monoclinic ZrNbSe4 (space group P2/m, no. 10), 2D slab, 1-layer | HSE06+D3(BJ) | computed electronic band gap 0.00 eV
trigonal MnCo3Ga2 (space group P-3m1, no. 164), neutral vacant Co site (Va(Co)) (next to 4 Ga and 4 Mn), 36-atom host supercell, chemical potentials taken from the elemental phases | DFT-r2SCAN (remark: doubtful) | E_form 1.07 eV
NbMoS3Se, 2D slab | mTASK (remark: doubtful) | work function 5.77 eV
monoclinic TiSTe (space group P2/m, no. 10), 2D slab, 1-layer | r2SCAN+D3(BJ) | average DOS within approximately ±0.2 eV of the Fermi level 0.256 states/eV per atom
orthorhombic Nb4Ni (space group Fmmm, no. 69), (010) facet, 4.3 Å slab | SOGGA (remark: doubtful: it includes the strain energy of another functional's geometry) | surface energy per unit area 2.51 J/m²
monoclinic MgPt2Si2 (space group C2/m, no. 12), neutral C at an interstitial site (C(i)), 30-atom host supercell, chemical potentials taken from the elemental phases | DFT-PBEsol | E_form 2.79 eV
stannite-type Cu2ZnSnS4, Ru dopant on a Zn site (Ru(Zn)), 1 out of 5 | DFT-HSE06 (remark: doubtful: it includes the strain energy of another functional's geometry) | ΔE_sub 3.40 eV
trigonal AuCuSn2 (space group P-3m1, no. 164), (10-10) facet, 11.0 Å slab | DFT (LDA) (remark: doubtful: it includes the strain energy of another functional's geometry) | surface energy per unit area 1.05 J/m²
Mo3S2SeTe3 (space group Cm), Fe substituting for Mo (next to 1 S, 2 Se and 3 Te), 1 in 15 | PET-OMat-S (machine-learned potential) (remark: doubtful: it includes the strain energy of another functional's geometry) | ΔE_sub 1.67 eV
CrB-type ScSi (space group Cmcm), Bi substituting for Sc, 25% Bi | WC | average DOS within approximately ±0.4 eV of the Fermi level 0.520 states/eV per atom
Mg2Ru2Sn, (100) film, about 10 Å thick (on the ordered crystal's own axes), with Ag for the outermost Mg | HISS (remark: doubtful: the cells may be in different spin or electronic states, so their differences needn't come from the stated change) | average DOS within approximately ±0.2 eV of the Fermi level 0.285 states/eV per atom
hexagonal BaCa3Pd (space group P6_3/mmc, no. 194), (10-10) facet, 21.1 Å slab | vdW-DF2 (remark: doubtful) | average DOS within approximately ±0.2 eV of the Fermi level 0.943 states/eV per atom
orthorhombic Zr2Ti3N5 (space group Immm, no. 71), (010) facet, 8.8 Å slab | HISS | average DOS within approximately ±0.2 eV of the Fermi level 0.449 states/eV per atom
Ga5Al3N7P (space group P3m1) | DFT-r2SCAN | lattice parameter a 3.232 Å | length of lattice vector c 21.28 Å
orthorhombic Mg3Au2Zn2 (space group Cmmm, no. 65), neutral H at an interstitial site (H(i)), 28-atom host supercell, chemical potentials taken from the elemental phases | DFT-PBEsol | E_form 0.43 eV
monoclinic MnGeO3 (space group C2/c, no. 15), (001) facet, 5.2 Å slab | DFT (LDA) (remark: not the ground state) | net spin moment 1.00 Bohr magnetons per atom
tetragonal Sr4BiTe2Br (space group I4/mmm, no. 139), S dopant on a Br site (S(Br)), 1 out of 4 | DFT-HSE06 (remark: doubtful: the run may have ended in a false, metastable or unconverged electronic or spin state) | computed maximum gap around the Fermi energy 1.645 eV | computed energy gap between occupied and unoccupied states 0.000 eV
tetragonal TiNb4C4 (space group I4/m, no. 87), (001) facet, 4.4 Å slab | DFT-PBEsol | work function 3.50 eV
hexagonal La10In3Sb3 (space group P-62m, no. 189), neutral In self-interstitial (In(i)), calculated in a cell of 32 atoms | DFT-r2SCAN | largest host-atom relaxation distance 0.923 Å
Ta3W3Mo (space group Cm) | DFT (LDA) | average DOS within approximately ±0.4 eV of the Fermi level 0.636 states/eV per atom
Sc5PBi3As (space group Imm2) | DFT-r2SCAN | ρ_calc 6.599 g/cm^3 | ⟨d_NN⟩ 2.789 Å | lattice parameter a 4.009 Å | length of lattice vector b 5.818 Å | length of lattice vector c 20.66 Å | average distance d_avg from Bi to the 6 nearest atoms 2.968 Å
monoclinic Rb2AcLaS4 (space group P2/m, no. 10), P dopant on a S site (P(S)) (next to 2 Ac, 1 La and 3 Rb), 1 out of 16 | r2SCAN+D3(BJ) | total spin magnetic moment of the cell 1 μ_B | largest local spin magnetic moment μ_spin 0.636 μ_B
tetragonal Pr2CuO4 (space group I4/mmm, no. 139), (100) facet, 5.9 Å slab | DFT-PBEsol | work function 3.03 eV
rhombohedral CoNi (space group R-3m, no. 166), (10-11) facet, 8.5 Å slab | r2SCAN+rVV10 (remark: doubtful: it includes the strain energy of another functional's geometry) | surface energy per unit area 2.83 J/m²